crystal	space group	system	theory	remark	average phonon-defect relaxation rate 1/τ at 2 THz, mass mismatch only [ns⁻¹]	average phonon-defect relaxation rate 1/τ at 3 THz, mass mismatch only [ns⁻¹]	average phonon-defect relaxation rate 1/τ at 4 THz, mass mismatch only [ns⁻¹]	average phonon-defect relaxation rate 1/τ at 6 THz, mass mismatch only [ns⁻¹]	average phonon-defect relaxation rate 1/τ at 8 THz, mass mismatch only [ns⁻¹]	average phonon-defect relaxation rate 1/τ at 12 THz, mass mismatch only [ns⁻¹]
4H-SiC	P63mc, hexagonal	Te on the C site (Te_C), 4H polytype, quasi-cubic (k) C site, neutral, 1e20 defects/cm³	HSE06 (partly with r2SCAN force constants) + T-matrix and Boltzmann transport	the same calculation in r2SCAN missed its lab check; from a small supercell, whose images affect the defect strongly	1.6	14	110	280	76	77